VZrS2Se2 [#187], using the MoVS2Se2 cell parameters by PBEsol -> magnetic moment 0.12 μB per atom
AmO2 [I41/amd] by r2SCAN -> magnetic moment 1.67 μB per atom
CrCdO6I [P-31c], spins alternating (0001) planes by HSE06 -> magnetic moment 0.00 μB per atom
MnAgCuAl [F-43m] by HSE06 -> magnetic moment 1.02 μB per atom
cubic VSrO3 [#221] by vdW-DF2 -> magnetic moment 0.16 μB per atom
VBaNaF6 [#149], under biaxial strain of +1% in the (0001) plane, other dimensions fixed by PBEsol -> magnetic moment 0.22 μB per atom
K2Sb2Fe2O7 [#164] by r2SCAN -> magnetic moment 0.00 μB per atom
Pd3Ni2Rh4 [#71] by PBEsol -> magnetic moment 0.45 μB per atom
VMnIrCo [Pmmm] by LDA -> magnetic moment 0.25 μB per atom
Bi2MnPb3O9 [#164], using the Ba3MnBi2O9 cell parameters by HSE06 -> magnetic moment 0.22 μB per atom
Co2KS2 [#139] by MS-PBEl -> magnetic moment 0.93 μB per atom
FeCSi [#12], AFM, alternating (010) planes by WC -> magnetic moment 0.00 μB per atom
Al2Co2Ir2ReHf [#115] by PBEsol -> magnetic moment 0.09 μB per atom
CuAgNi4 [#38] by r2SCAN -> magnetic moment 0.40 μB per atom
TiMnF6 [#225], -0.5% (111) biaxial strain by r2SCAN -> magnetic moment 0.62 μB per atom
molysite (FeCl3) [#148] by r2SCAN (remark: not the ground state) -> magnetic moment 1.25 μB per atom
CrSn2O6 [P42/mnm] by PBEsol+SOC -> magnetic moment 0.22 μB per atom
Au4V [#12] by rev-vdW-DF2 -> magnetic moment 0.00 μB per atom; vs measured: Au4V (phase not stated): saturation moment per atom = 0.166 μB (4.2 K, at 44 kOe, ordered by annealing under compression)
Fe3CoPdCu [P3m1] by HSE06 -> magnetic moment 1.83 μB per atom
Fe2As2O7 [#14] by r2SCAN -> magnetic moment 0.73 μB per atom
MoAsF6 [#148] by HSE06 -> magnetic moment 0.38 μB per atom
GaAl2Fe9 [#164] by PBEsol -> magnetic moment 1.70 μB per atom
InZnNi6 [#187], AFM, alternating (0001) planes by PBEsol -> magnetic moment 0.00 μB per atom
Bi2PtPdTm2 [#115], using the Tm2PdPtSb2 cell parameters by r2SCAN -> magnetic moment 0.58 μB per atom